Simulation summary

Task: estimate the BEEF-vdW result for a neutral Ru vacancy in Cl₅IRu₂ [Amm2] (32-atom supercell, referenced to the pure elements) (remark: doubtful: it includes the strain energy of another functional's geometry).
Answer: formation energy E_f 1.4 eV

Q: What does HSE12s give for the (100) surface of AlB2PAs2 [Imm2] (8.8 Å film)?
A: The electron affinity is 4.6 eV.

Q: What does HSE06 hybrid DFT give for InLa₁₂Y₃ [P4/mmm]?
A: The DOS within ~0.4 eV of EF is 1.164 states/eV per atom.

Task: estimate the r2SCAN meta-GGA result for a neutral Li-on-As antisite defect in As₂BaLi₂ [I4/mmm] (45-atom simulation cell).
Answer: computed largest gap near EF 0.322 eV and computed ε(lowest unoccupied) − ε(highest occupied) 0.322 eV